Computed values

DFT (r2SCAN) run on interstitial O near the a-HfO₂/a-InGaZn₄O₇ interface, 1.0 Å into the amorphous InGaZn4O7 from interface 2, bonded to 2 O at charge +2, bonded to 2 Hf + 1 Zn at charge -2 (remark: one site in one model; a metastable level in HSE06; the glass itself may hold the carrier; includes a wider rearrangement of the stack; not converged with the cell's size; its depth differs with its charge; the same calculation in HSE06 missed its lab check) finished: transition level above valence band of amorphous InGaZn4O7 (-1/-2) = 0.82 eV
TASK run on N_O near the a-Al₂O₃/a-InGaZn₄O₇ interface, 2.2 Å into the amorphous InGaZn4O7 from interface 1, at a site bonded to 4 Zn (remark: one site in one model; a metastable level in HSE06; the glass itself may hold the carrier; the same calculation in HSE06 missed its lab check) finished: transition level above valence band of amorphous InGaZn4O7 (+1/0) = 0.13 eV